When ordered HfGe0.5Si0.5O4 in No. 12 is calculated with r2SCAN+rVV10, the electron band mass is 0.43 m0.
When the lanthanum indium silicide La2InSi in No. 38 is calculated with PET-OMAD-S (machine-learned potential), the lowest optical-branch frequency at the BZ center (negative for an imaginary mode) is 74.24 cm-1.
When tetrachlorosilane (SiCl4) in No. 15 (P = 3 GPa) is calculated with r2SCAN+D3(BJ), the calculated band gap Eg is 6.3 eV.
We ran r2SCAN meta-GGA on zirconium molybdate (ZrMo2O8) in No. 31 (-1% uniaxial strain parallel to [010]) and found that its strain energy is 0.250 meV atom⁻¹ and its σ_uniaxial (tensile > 0) is -0.436 GPa.
We ran r2SCAN+rVV10 on AsBi3Ga3In in No. 38 ((001) biaxial strain, ε = -0.5%) and found that its V/N is 30 Å3/atom.
When Ir6Cu3Mg2Zn intermetallic in No. 35 is calculated with SOGGA, the density of electronic states g(E) within roughly 0.4 eV on either side of the Fermi level is 0.714 states/eV per atom and the ΔE_mix vs. P4mm Ir2CuZn and P4mm Ir2CuMg is -7.734 meV atom⁻¹.
When La3SnO in Pm-3m (-0.8% biaxial strain in the (001) plane) is calculated with DFT (PBEsol), the density of electronic states g(E) within roughly 0.2 eV on either side of the Fermi level is 0.947 states/eV per atom, the strain energy is 1.605 meV atom⁻¹ and the direction-averaged in-plane stress σip (positive for tension) is -1.325 GPa.
We ran DFT-LDA on the zinc nitride ZnN in No. 216 and found that its density of electronic states g(E) within roughly 0.2 eV on either side of the Fermi level is 0.717 states/eV per atom and its average Fermi velocity is 4.830 10⁵ m/s.